| crystal | symmetry | case | method | remark | isotropic HFCC for ¹³C [MHz] | ¹³C anisotropic hyperfine parameter b (A∥ = a + 2b) [MHz] | net unpaired spin inside the atomic Voronoi polyhedron [electrons] |
|---|---|---|---|---|---|---|---|
| cubic diamond (C) | - | C<sub>i</sub>–Be<sub>C</sub> center, charge -1, spin 1/2, about C1 symmetry, nucleus: C with 3 C at 1.25 to 1.45 Å and 1 Be at 1.82 Å, part of the defect, 1.25 Å from the atom with the most spin | DD-PBE0 on HSE06 geometries | this charge is never the stable one | -25.3 | -6.55 | -0.026 |
| 4H-SiC | No. 186 | point defect Ir<sub>Si</sub>, 4H polytype, charge -2, spin 3/2, on the hexagonal site of Si, about C3v symmetry, nucleus: C with 4 Si at 1.87 to 1.90 Å, 4.8 Å from the atom with the most spin, mean of 3 alike | PBEsol on HSE06 geometries | - | 4.47 | 0.41 | 0.013 |